Computed values

With rev-vdW-DF2, we obtain for MoCp adsorbed on Mo(111) (remark: this method missed its lab check) a formation energy (against Mo(s), CH4(g) and H2(g)) of 3.32 eV.

Calculations on CCHCC on Ru(0001) with optB88-vdW//rev-vdW-DF2 (remark: the same calculation in rev-vdW-DF2 missed its lab check) yield a formation energy (against CH4(g) and H2(g)) of 4.96 eV.

Calculations on F on O's site in amorphous InGaZnO4 of low density (5.53 g/cm³) (at an O site originally bonded to Ga at 1.91 Å, Zn at 2.01 Å, Zn at 2.03 Å, Zn at 2.19 Å, Fermi level at the conduction band minimum, against ½F2 and ½O2) with HSE (remark: a learned potential made the glass; not checked against measurements; one site in one model) yield a formation energy (charge +1) of -1.07 eV and a formation energy (charge -1) of -0.12 eV.

Calculations on BHN(C(CH3)(NCH3))(CH3) adsorbed on Rh(111) with r2SCAN+rVV10//rev-vdW-DF2 (remark: the same calculation in rev-vdW-DF2 missed its lab check; some starts fell apart, so it may be short-lived; the slab's lower magnetic state isn't used) yield a formation energy (against BH3(g), NH3(g), CH4(g) and H2(g)) of 0.76 eV.